{"compound": "NaNbO2", "space_group": "P6_3/mmc", "method": "the RPA on the bulk modulus (on PBEsol's orbitals)", "B_0 (RPA) [GPa]": 157}